1. CaHBr (space group P4/nmm): r2SCAN+rVV10 shifted to the HSE06 gap direct optical absorption onset E_onset at 1 μm⁻¹ 5.39 eV, calculated excess of the optical onset over the energy gap 0.20 eV, direct optical absorption onset E_onset at 10 μm⁻¹ 5.83 eV, coefficient of direct absorption for 589 nm light 0.00 per μm, photovoltaic efficiency limit of a 0.5 μm film from direct optical transitions 0.0 %
2. HfZrCoCu (space group F-43m): r2SCAN saturation magnetization 0.069 T, spin polarization at EF 14 %